Simulation summary

elementary step Si2H6_ad → 2 SiH3_ad on Mo(110) with an O precoverage of 10.7 × 10¹⁴ atoms/cm², lateral cell area: 1.12 nm² by optB88-vdW//rev-vdW-DF2 (remark: the same calculation in rev-vdW-DF2 missed its lab check on clean surfaces' barriers; the layer has a lower arrangement that the search missed; the layer rearranges into a higher form than its reference, and a lower one may exist) → energy of the transition state relative to the gas-phase reactant -0.34 eV
reaction Ru(acac)2(CO)2* → Ru(acac)(CO)2* + acac* on Ru(0001) precovered with 1.9 acac per nm², 1.59 nm² cell, acac: acetylacetonate by optB88-vdW//rev-vdW-DF2 (remark: the same calculation in rev-vdW-DF2 missed its lab check on clean surfaces' barriers; a lower path may have been missed; any barrier to entering the layer is left out; DFT didn't follow the whole path) → energy of the transition state relative to the gas-phase reactant -1.46 eV
the reaction Rh(acac)(cod)* → Rh(cyclo[CH2CH2CHCHCH2CHCHCH])(acac)* + H* on Rh(111) precovered with 10.2 H per nm², 1.57 nm² cell, acac: acetylacetonate, cod: 1,5-cyclooctadiene by optB88-vdW//rev-vdW-DF2 (remark: the same calculation in rev-vdW-DF2 missed its lab check on clean surfaces' barriers; any barrier to entering the layer is left out) → energy of the transition state relative to the gas-phase reactant -1.37 eV